CdCu₄Ho [F4̄3m, #216] by r²SCAN => C11 178 GPa, C12 86.9 GPa, C44 62.9 GPa
Pt₂PdMgO₆ [Cmmm, #65] by r²SCAN => C11 345 GPa, C12 142 GPa, C13 119 GPa, C22 356 GPa, C23 141 GPa, C33 367 GPa
In₄Ba [P1̄, #2] by r²SCAN => C11 72.5 GPa, C12 32.1 GPa, C13 21.1 GPa, C22 42.7 GPa, C23 24.8 GPa, C33 79.8 GPa
MnTbSi [Pnma, #62] by r²SCAN => C44 79.2 GPa, C55 44.5 GPa, C66 80.8 GPa
Au₃Ag₂Mg₄ [C2/m, #12] by r²SCAN => C46 -25.3 GPa
Ba3TiMo2O9 [C2] by r²SCAN+U => C44 99.8 GPa, C55 106 GPa, C66 97.7 GPa, C15 11.9 GPa, C25 -3.2 GPa, C35 4.5 GPa
Zr₂SeS₂ [C2/m, #12] by r²SCAN => C44 46.8 GPa, C55 64.4 GPa, C66 44.2 GPa, C15 -27.1 GPa, C25 23.1 GPa, C35 3.3 GPa
GaZnIrCa [C2/m, #12] by r²SCAN => C46 2.5 GPa
InNbTa₄ [C2/m, #12] by r²SCAN => C46 -1.1 GPa
Pd₆As [P4/mmm, #123] by r²SCAN => C11 216 GPa, C12 150 GPa, C13 141 GPa, C33 222 GPa, C44 58.2 GPa, C66 73.3 GPa
BiEu₂S₄ [Pnma, #62] by r²SCAN => C11 111 GPa, C12 39.7 GPa, C13 38.0 GPa, C22 115 GPa, C23 42.5 GPa, C33 98.8 GPa
Y5SnSe5 [C2/m] by r²SCAN+rVV10 => C11 116 GPa, C12 18.4 GPa, C13 37.4 GPa, C22 168 GPa, C23 20.2 GPa, C33 130 GPa
RhY₄Se₂S [P2/m, #10] by r²SCAN => C46 14.6 GPa
AuTi₆Sb [Pm3̄, #200] by r²SCAN => C11 240 GPa, C12 73.0 GPa, C44 70.2 GPa
ZnAu₂(CN)₈·8H₂O [P1̄, #2] by r²SCAN+rVV10 => C11 20.6 GPa, C12 12.9 GPa, C13 16.8 GPa, C22 25.0 GPa, C23 18.5 GPa, C33 64.9 GPa
AgMg(SO4)2 [C2/m] by r²SCAN => C44 -58.2 GPa, C55 47.5 GPa, C66 6.9 GPa, C15 19.8 GPa, C25 8.3 GPa, C35 4.7 GPa